DFT results

crystal, space group, case, method, remark, result
wurtzite ZnO, P63mc, "interstitial Fe, with the pure elements as reservoirs", r²SCAN with HSE06 band edges, a lower state may be missing; not checked against measurements, formation energy with Fermi level in mid gap 1.27 eV; most stable charge with Fermi level in mid gap 2 e
α-silicon nitride, -, "Au_i defect, using elemental reference phases for the atomic chemical potentials", HSE06, a lower state may be missing; not checked against measurements, formation energy with Fermi level in mid gap 4.08 eV; most stable charge with Fermi level in mid gap 1 e; formation energy with Fermi level at valence band top (charge +1) 1.01 eV; formation energy with Fermi level at valence band top (charge 0) 4.64 eV; formation energy with Fermi level at valence band top (charge -1) 8.53 eV; formation energy with Fermi level at valence band top (charge -3) 20.15 eV